DFT results

Task: estimate the rVV10 result for Ga3AsSb2 (P3m1) (remark: doubtful).
Answer: DOS near EF (about ±0.4 eV) 0.067 states/eV per atom

Task: estimate the DFT-LDA result for the Vac_Ta^{0} defect (next to 9 Ge and 1 Si) in Ta3Ge5Si (C2) (supercell of 27 atoms).
Answer: DOS near EF (about ±0.4 eV) 0.339 states/eV per atom

Q: What does GGA-PBEsol give for Mo3Al5 (Pmmm)?
A: The DOS near EF (about ±0.4 eV) is 0.639 states/eV per atom.

Task: estimate the GGA-PBE result for the Sn_Si defect (10-fold site) in NiCoSi4 (R-3m) (dopant: Sn, 25%).
Answer: DOS near EF (about ±0.4 eV) 0.267 states/eV per atom

Q: What does rSCAN give for ZrHfN2 (P-6m2)?
A: The DOS near EF (about ±0.4 eV) is 0.259 states/eV per atom.

Task: estimate the rSCAN result for YNi5 (P6/mmm).
Answer: DOS near EF (about ±0.4 eV) 0.874 states/eV per atom, spin polarization near the Fermi level -49.27 % and largest atomic spin magnetic moment 0.435 Bohr magnetons

Task: estimate the GGA-PBE result for GaBSb2 (R3m).
Answer: DOS near EF (about ±0.4 eV) 0.061 states/eV per atom

Task: estimate the revPBE result for the Vac_In^{0} defect (next to 3 As and 1 Sb) in In3AsSb2 (P3m1) (supercell of 24 atoms) (remark: doubtful).
Answer: DOS near EF (about ±0.4 eV) 0.380 states/eV per atom